Q: What does RPA@r2SCAN give for Ga₂NbTi₃N₂ [P3m1]?
A: The enthalpy of formation is -1.11 eV/atom.

Q: What does v2-sregTM give for ordered Zr₀.₅Hf₀.₅N [Pmmn] (constrained to the ZrTiN₂ lattice)?
A: The calculated energy gap is 0.00 eV.

Q: What does PET-OMat-S (machine-learned potential) give for PdMgSrGe₂ [I4̄m2] (+4.5% shear, axes [100] and [001]) (remark: without LO-TO splitting)?
A: The maximum zone-center phonon frequency (no LO-TO splitting) is 272 1/cm.

Q: What does PET-OMAD-S (machine-learned potential) give for ordered Cd₀.₆Zn₀.₄Se₀.₄Te₀.₆ [R3m] (remark: without LO-TO splitting)?
A: The maximum zone-center phonon frequency (no LO-TO splitting) is 198 1/cm.

Task: estimate the HSE06 result for SnPbSr₂O₆ [P2₁/c] (external pressure of 12 GPa).
Answer: maximum distance from Sn to its first-shell neighbors 2.028 angstrom and dilatation ΔV/V -6.780 %

Task: estimate the r2SCAN result for GeMoTe₃ [R3̄].
Answer: net magnetic moment μ 0.59 Bohr magnetons per atom

Task: estimate the PET-OMAD-S (machine-learned potential) result for AlGa₂P₂Sb [I4̄m2].
Answer: volume 22.8 Å³/atom

Q: What does HSE06 give for MnNb₅ [Cmmm]?
A: The volume is 16.7 Å³/atom.